First-principles data

With rev-vdW-DF2//r2SCAN+rVV10, we obtain for the reaction Ga* + 3 F* + 2 H(Me2amd)(g) → Ga vacancy + GaF(Me2amd)2(g) + 2 HF(g) (Me2amd = N,N'-dimethylacetamidinate) at a top Ga atom (originally bonded to 6 F) on GaF3(01-12) at its sixfold site (2.01 nm² cell) (remark: r2SCAN+rVV10 missed its lab check on which materials etch) an overall reaction energy, normalised to the number of atoms removed of 3.22 eV.
With RPBE//r2SCAN+rVV10, we obtain for the reaction Sn* + 4 F* + Htfac(g) → Sn vacancy + SnF3(tfac)(g) + HF(g) (tfac = trifluoroacetylacetonate) at a top Sn atom (originally bonded to 6 F) on SnF4(001) (1.65 nm² cell) (remark: r2SCAN+rVV10 missed its lab check on which materials etch) an overall reaction energy, normalised to the number of atoms removed of 1.51 eV.